compound, symmetry, case, method, remark, result
the gas-phase dissociation SiF3(NH2) → SiF3 + NH2, -, -, CCSD(T)//ωB97X-D3(BJ), not checked against measurements, bond dissociation energy at 0 K 5.12 eV
titanium mononitride, No. 225, "freestanding 1.91 nm (100) film, 9-monolayer film, J ∥ [001], 300 K", RPBE on rescaled r2SCAN geometries, not checked against measurements, ballistic electrical conductance per unit transverse length 26.7 G₀/nm; ballistic Landauer conductance per cross-sectional area G/A 1.08 ×10¹⁵ S/m²; Sharvin conductance per unit area relative to the bulk value 0.981; conductivity normalised by its bulk value at the same constant τ 0.926
alpha-aluminum oxide, -, "complex of the oxygen self-interstitial and the oxygen self-interstitial (Oᵢ–Oᵢ), charge +2, spin 1, about C1 symmetry, nucleus: O with 1 O at 1.31 Å and 1 Al at 1.80 Å, part of the defect, 2.67 Å from the atom with the most spin", HSE, -, ¹⁷O A-tensor eigenvalue of smallest magnitude 16.1 MHz; principal component of A(¹⁷O) with the second-largest magnitude 17.6 MHz; largest-magnitude principal value of the ¹⁷O hyperfine tensor -80.5 MHz; core-polarisation term of the isotropic ¹⁷O HFCC 25.7 MHz
a-GaZnO (Ga:Zn = 5:1), -, "Ga atom (neighbours O at 1.84, 1.93, 1.93, 1.94 and 2.15 Å; nearest metal Ga at 2.87 Å; 2.54 Å from the defect) at interstitial H (charge 0; as H on metal; nearest metals Zn at 1.8 Å, Zn at 2.3 Å, Ga at 2.5 Å, Ga at 2.9 Å and Ga at 3.1 Å)", r²SCAN, a learned potential made the glass; this form is never the stable one in HSE06, s-orbital spin population in the atom's PAW sphere -0.002 electrons; p contribution to the atom's net spin in its projector augmented-wave (PAW) sphere -0.003 electrons; spin-up minus spin-down d occupation in the atom's PAW sphere 0.000 electrons
isolated system of one neutral zinc atom and one neutral platinum atom, -, "lowest state found, E(AB) − E(A) − E(B)", scalar-relativistic PBE0, "not checked against measurements; lacks spin-orbit coupling, which matters here", interaction potential at an internuclear distance of 1 Å 175.1 eV; interaction potential at an internuclear distance of 1.1 Å 110.1 eV; interaction potential at an internuclear distance of 1.2 Å 69.59 eV; interaction potential at an internuclear distance of 1.3 Å 43.77 eV; interaction potential at an internuclear distance of 1.4 Å 27.06 eV; interaction potential at an internuclear distance of 1.5 Å 16.24 eV
amorphous SiO₂ on an amorphous InGaZnO₄ substrate (structural model 2), -, O atom (bonded to 1 Si at 1.65 Å and 2 In at 2.14 to 2.17 Å; 0.4 Å into the amorphous SiO2 from the interface) in a stack, HSE06 ΔSCF, atoms' shifts narrowly missed their lab check; one small model of the interface; includes this model's interface dipole, O 1s BE shift (reference: mean peak position inside the amorphous InGaZnO₄ film) 1.64 eV
Cu_n cluster (n = 2) on Si₀.₅Ge₀.₅(100)-(2×1) precovered with one H per dimerized surface atom, -, energetically best mounded or standing shape, r2SCAN+rVV10, an atom lies within the surface, closest Cu···Cu contact within the cluster 2.29 Å; d_min to surface H 1.76 Å; Bader charge transfer from the cluster to the support (positive when the cluster loses electrons) -0.12 e; cluster net spin magnetic moment from Hirshfeld analysis 0.0 Bohr magnetons; energy to detach the cluster from the support with its shape held frozen (positive if bound) 2.51 eV
Al(CH₃)Br_ads on tungsten (110), -, -, optB88-vdW//rev-vdW-DF2, "the same calculation in rev-vdW-DF2 missed its lab check; a bond is so stretched that an adsorbate may be little more than its pieces; some starts fell apart, so it may be short-lived", "ΔE_form (ref. Al(s), HBr(g), CH₄(g), H₂(g)) -2.74 eV"
zinc(II) oxide, -, "complex of a substitutional aluminum impurity at the zinc site and a zinc monovacancy (Al_Zn–V_Zn), charge 0, spin 1/2, about C1 symmetry, nucleus: O with 4 Zn at 1.96 to 1.99 Å, 3.0 Å from the atom with the most spin", HSE, -, isotropic ¹⁷O hyperfine constant A_iso -4.42 MHz; ¹⁷O anisotropic HFCC A_aniso (A∥ = A_iso + 2A_aniso) -5.77 MHz; ¹⁷O NQCC -0.57 MHz; η 0.31; Voronoi atomic spin population ρ 0.031 electrons; s-orbital spin population in the atom's PAW sphere 0.001 electrons
boron nitride, No. 186, "(10-10) inversion domain boundary with the IDB* structure, image separation of 31 Å", r²SCAN, not checked against measurements, theoretical band gap reduction 0.010 eV; ΔE_v relative to the perfect crystal 0.004 eV; conduction band minimum relative to that of the pristine bulk -0.006 eV
fifth intermediate in the aqueous cleavage of the Si-N bond of Si(NH2)2(OH)-N(SiH3)2 (a cluster model of silicon nitride) by water (helped by H3PO4), -, "3 further explicit waters, etchant at 1 mol/L, associative path; at this point: adduct", ωB97M-V/SMD//B3LYP-D4, -, bond order (Wiberg) of the Si–N linkage to the departing fragment 0.68; IAO net charge q(Si) of the central atom 1.78 e; q_IAO(leaving N) -1.34 e
gas-phase dissociative electron attachment e⁻ + SiMe2(nBu) → SiMe(nBu) + CH3⁻, -, -, ωB97M-V//ωB97X-D3(BJ), not checked against measurements, thermodynamic energy threshold E_thr at 0 K 2.54 eV
vanadium on W's site in free-standing monolayer WSSe (Janus 2H), -, -, r2SCAN+rVV10, such values missed their lab check, acceptor ionization energy (−1/0) 0.60 eV; charge-state transition level (−1/0) under the CBM 1.25 eV; (0/-1) charge transition level relative to the vacuum level -5.07 eV
"EtI adsorbed on Co(0001), with a full layer of H in fcc hollows", -, "coverage 1.19 per nm², intact", rev-vdW-DF2, not checked against measurements, adsorption energy (negative if bound) -0.38 eV
MoF6 adsorbed on Mo(111), -, -, detailed balance with unit sticking on rev-vdW-DF2, this method missed its lab check on binding energies, base-10 logarithm of the desorption rate constant in s⁻¹ at 200 °C -20.0; base-10 logarithm of the desorption rate constant in s⁻¹ at 300 °C -14.1; base-10 logarithm of the desorption rate constant in s⁻¹ at 400 °C -10.0
AlOF (amorphous), -, "reaction AlBr3* → Al vacancy + AlBr3(g) at a top Al atom (originally bonded to 4 F and 2 O), reconstructed surface, 1.39 nm² cell", RPBE//r2SCAN+rVV10, not checked against measurements; a state may be metastable; one site of one small amorphous model, desorption energy of the etching product 1.16 eV